Task: estimate the HSE06 with spin-orbit coupling where it matters, over all directions result for ZnAlAsSe (R3m) (carriers: electrons).
Answer: conduction-band effective mass 0.15 m_0

Task: estimate the r2SCAN, without spin-orbit coupling, over all directions result for SrZn4O5 (P63mc, No. 186).
Answer: conduction-band effective mass 0.26 m_0

Task: estimate the HSE06 with spin-orbit coupling where it matters, over all directions result for Ti3SnO8 (Immm, No. 71).
Answer: conduction-band effective mass 0.95 m_0

Task: estimate the HSE06 with spin-orbit coupling where it matters, over all directions result for orthorhombic PrGaO3 (remark: without spin-orbit coupling).
Answer: conduction-band effective mass 0.44 m_0

Q: What does r2SCAN, over all directions give for BiO2 (C2/c)?
A: The conduction-band effective mass is 0.65 m_0.

Q: What does r2SCAN+rVV10 give for LiAsF6 (R-3)?
A: The conduction-band effective mass is 1.21 m_0.

Q: What does HSE06 with spin-orbit coupling where it matters, over all directions give for Mg5ZnO6 (C2/m, No. 12)?
A: The conduction-band effective mass is 0.35 m_0.

Task: estimate the r2SCAN, without spin-orbit coupling, over all directions result for Cu3SnP7 (P21/m, No. 11).
Answer: conduction-band effective mass 0.32 m_0

Q: What does r2SCAN, without spin-orbit coupling, over all directions give for argyrodite-type Ag7AsS6?
A: The conduction-band effective mass is 0.31 m_0.

Q: What does r2SCAN, without spin-orbit coupling, over all directions give for RbLaSiS4 (Pnma)?
A: The conduction-band effective mass is 2.11 m_0.

Q: What does HSE06 with spin-orbit coupling where it matters, over all directions give for Sr3Ge2B6O16 (P-1, No. 2)?
A: The conduction-band effective mass is 0.61 m_0.

Task: estimate the r²SCAN result for GeSiS4 (I222).
Answer: conduction-band effective mass 2.71 m_0

Task: estimate the r2SCAN, without spin-orbit coupling, over all directions result for Zn2BeO3 (Imm2, No. 44).
Answer: conduction-band effective mass 0.32 m_0

Task: estimate the HSE06 with spin-orbit coupling where it matters, over all directions result for Bi2Te2O7 (C2/m, No. 12).
Answer: conduction-band effective mass 1.21 m_0

Q: What does HSE06 with spin-orbit coupling where it matters, over all directions give for InGa3O6 (Cm)?
A: The conduction-band effective mass is 0.27 m_0.

Q: What does r2SCAN+rVV10 give for CdSiAsP (I212121, No. 24)?
A: The conduction-band effective mass is 0.35 m_0.

Task: estimate the HSE06 with spin-orbit coupling where it matters, over all directions result for AlSb3O6 (Cmc21).
Answer: conduction-band effective mass 1.30 m_0

Q: What does HSE06 with spin-orbit coupling where it matters, over all directions give for AgNO3 (R3m)?
A: The conduction-band effective mass is 0.97 m_0.

Q: What does r2SCAN+rVV10 give for Sr2NdRuO6 (C2/m)?
A: The conduction-band effective mass is 0.91 m_0.

Q: What does HSE06 with spin-orbit coupling where it matters, over all directions give for Bi3TaO7 (C2221, No. 20)?
A: The conduction-band effective mass is 1.64 m_0.

Q: What does HSE06 with spin-orbit coupling where it matters, over all directions give for ZnInAsTe (R3m) (carriers: electrons)?
A: The conduction-band effective mass is 0.06 m_0.

Task: estimate the r²SCAN result for TbCl2F (C2/c, No. 15).
Answer: conduction-band effective mass 1.83 m_0

Q: What does HSE06 with spin-orbit coupling where it matters, over all directions give for BaSr3Bi2O (I4mm, No. 107)?
A: The conduction-band effective mass is 0.22 m_0.

Q: What does HSE06 with spin-orbit coupling where it matters, over all directions give for BaMg2O3 (Immm, No. 71)?
A: The conduction-band effective mass is 0.55 m_0.